Simulation summary

Compound  Space group  System  Theory  Remark  Result  measured
Ni3Cu(110)  P4/mmm  8.7 Å thin film  vdW-DF-cx  doubtful: it includes the strain energy of another functional's geometry  surface energy 2.8 J/m2  -
SnReS4  Pmma  sheet, 2-layer-thick film  r2SCAN meta-GGA  -  work function 3.5 eV  -
Rh3Bi2S2  I213  Se substituting for S (SeS), 1 of 8 replaced  MS-PBEl  doubtful: it includes the strain energy of another functional's geometry  substitution energy 0.0 eV  -
Cu3Sn2Bi(10-10)  P63/mmc  3.6 Å thin film  DFT (PBEsol)  doubtful: the k-mesh, or the interpolation on it, may be too coarse  work function 4.3 eV  -
Sc2Zr2O7(010)  C2/m  13.3 Å thin film  HSE12  -  computed band gap 5.9 eV  -
GeBiSbTe4  P2  neutral antisite Sb on the Bi sublattice (SbBi) (site 1 of 2), 28-atom supercell, referenced to the pure elements  r2SCAN meta-GGA  -  formation energy 0.3 eV  -
Fe12SiGe3  Pm-3m  -  SevenNet-0 (machine-learned potential)  -  shear modulus (Hill average) 37.02 GPa; Young's modulus (Hill average) 103.1 GPa; highest zone-centre vibration of the computed cell 305.4 cm⁻¹; energy of mixing from Fe3Ge and Fe3Si in the Fm-3m structure -2.766 meV/atom; Poisson's ratio (Hill average) 0.392; longitudinal speed of sound in a polycrystal 5.047 km/s  -
InGaS2Se  Cmc21  sheet, 3-layer-thick film  r2SCAN+D3(BJ)  -  electron affinity 4.6 eV  -
vacancy-ordered double perovskite rubidium hexachlorozirconate  Fm-3m  neutral interstitial Cl (Cl_i), 36-site supercell  r2SCAN meta-GGA  -  net spin moment of the cell 1 μB; largest spin moment on one atom 0.390 μB  -
α-quartz SiO2  P3221  (0001) surface, 5.5 Å film  r2SCAN meta-GGA  -  ionization potential 8.6 eV  SiO2 (amorphous): ionisation energy 9.4 eV
RhPtNi2(100)  I-4m2  7.3 Å thin film  r2SCAN meta-GGA  -  work function 5.0 eV  -
CaRuO4  I41/amd  neutral interstitial Ca (Ca_i), 48-site supercell  DFT-LDA  -  net spin moment of the cell 0.001 μB; largest spin moment on one atom 0.907 μB  -
Pb3SnSe2Te2  Cm  (010) surface, 11.0 Å film  HSE06 hybrid DFT  -  computed smallest direct gap 0.968 eV  -
AuNi3Sn3(010)  Cm  8.0 Å thin film  HSE06 hybrid DFT  -  computed band gap 0.0 eV  -
In3B3P5As  P3m1  -  AM05  -  density of states within about 0.4 eV of the Fermi level 0.133 states/eV per atom  -
Ca2Zr3O8(100)  C2/m  15.7 Å thin film  DFT-LDA  -  electron affinity 0.7 eV  -